Computed values

transition-state theory on HSE06-D3(BJ)//r²SCAN+rVV10 predicts that the reaction O-WF5* + Si2H6 → O-WHF4* + SiH2(SiH3)F (ligand swap with a co-reactant; following O-H* + WF6 → O-WF5* + HF; the grafted W is bonded to one O of the surface) on SiO2(101) surface (α-cristobalite) bearing 4.9 OH/nm² as single silanols (periodic surface cell, 1.63 nm²) (remark: not checked against measurements) has a log10 of the gas-surface reaction rate in s⁻¹ per free site at a reactant gas pressure of 1 Torr and 100 °C of -9.2, a log10 of the gas-surface reaction rate in s⁻¹ per free site at a reactant gas pressure of 1 Torr and 200 °C of -7.1, a log10 of the gas-surface reaction rate in s⁻¹ per free site at a reactant gas pressure of 1 Torr and 300 °C of -5.7, a log10 of the gas-surface reaction rate in s⁻¹ per free site at a reactant gas pressure of 1 Torr and 400 °C of -4.7, a log10 k (s⁻¹) for barrier crossing from the adsorbed state, 100 °C of -3.9 and a log10 k (s⁻¹) for barrier crossing from the adsorbed state, 200 °C of -0.7.

transition-state theory on HSE06-D3(BJ)//r²SCAN+rVV10 predicts that the etch step (*Si)2CF2 + HF(g) → (*Si)CHF2 + *SiF (HF breaking the C-Si back bond; once the site has reacted with 1 F2; C in place of the reacting Si atom) on (2×1) Si(100) with one fluorine atom chemisorbed on each atom of the surface dimers (supercell cross-section 1.18 nm²) (remark: r2SCAN+rVV10 missed its lab check on barriers) has a log₁₀[r(1 Torr, 25 °C)/s⁻¹] for reaction from the gas phase (r per free site) of -29.3, a log₁₀[r(1 Torr, 250 °C)/s⁻¹] for reaction from the gas phase (r per free site) of -15.4, a log₁₀[r(1 Torr, 600 °C)/s⁻¹] for reaction from the gas phase (r per free site) of -7.9, a log₁₀ of the surface reaction rate constant k (s⁻¹) from the adsorbed state at 25 °C of -22.9 and a log₁₀ of the surface reaction rate constant k (s⁻¹) from the adsorbed state at 250 °C of -7.8.

transition-state theory on r²SCAN+rVV10 gives the etch step (*Si)2GeCl2 + Cl2(g) → (*Si)GeCl3 + *SiCl (Cl2 breaking the Ge-Si back bond; once the site has reacted with 1 Cl2) on Si0.5Ge0.5(100)-(2×1) slab with every dimer atom bonded to a single Cl (initial bond lengths at one Ge site: Ge–Cl 2.14 and 2.24 Å, Ge–Si 2.37 and 2.46 Å, cell area 1.22 nm²) (remark: this method missed its lab check on barriers; a lower path may exist; includes the strain of a crowded layer; one random arrangement of the alloy) a log10 of the rate of passing over the activation barrier in s⁻¹ per available site, gas reactant at 1 Torr, 25 °C of -4.7, a log10 of the rate of passing over the activation barrier in s⁻¹ per available site, gas reactant at 1 Torr, 250 °C of -1.7, a log10 of the rate of passing over the activation barrier in s⁻¹ per available site, gas reactant at 1 Torr, 600 °C of 0.0, a log10 k (k in s⁻¹) at 25 °C, starting from the adsorbed state of 1.8 and a log10 k (k in s⁻¹) at 250 °C, starting from the adsorbed state of 5.9.

transition-state theory on HSE06-D3(BJ)//r²SCAN+rVV10 predicts that the etch step (*Ge)3GeCl + MeOH(g) → (*Ge)3Ge(OCH3) + HCl(g) (MeOH replacing Cl) on Cl-covered Ge(111) with one adatom bound to each topmost Ge (supercell cross-section 1.25 nm²) (remark: r2SCAN+rVV10 missed its lab check on barriers) has a log₁₀[r(1 Torr, 25 °C)/s⁻¹] for reaction from the gas phase (r per free site) of -18.2, a log₁₀[r(1 Torr, 250 °C)/s⁻¹] for reaction from the gas phase (r per free site) of -10.3, a log₁₀[r(1 Torr, 600 °C)/s⁻¹] for reaction from the gas phase (r per free site) of -5.9, a log₁₀ of the surface reaction rate constant k (s⁻¹) from the adsorbed state at 25 °C of -10.9 and a log₁₀ of the surface reaction rate constant k (s⁻¹) from the adsorbed state at 250 °C of -2.1.

transition-state theory on rev-vdW-DF2//r²SCAN+rVV10 gives the reaction PH3(g) → PH2* + H* (dissociative adsorption) at the two atoms of one dimer (bare Si and bare Si) on clean Si(001)-2×1 with a single C atom immediately beneath the site (periodic surface cell, 2.36 nm²) (remark: r2SCAN+rVV10 missed its lab check on barriers) a log10 of the gas-surface reaction rate in s⁻¹ per free site at a reactant gas pressure of 1 Torr and 400 °C of 4.8, a log10 of the gas-surface reaction rate in s⁻¹ per free site at a reactant gas pressure of 1 Torr and 600 °C of 4.3, a log10 of the gas-surface reaction rate in s⁻¹ per free site at a reactant gas pressure of 1 Torr and 800 °C of 4.0 and a log10 of the gas-surface reaction rate in s⁻¹ per free site at a reactant gas pressure of 1 Torr and 1000 °C of 3.8.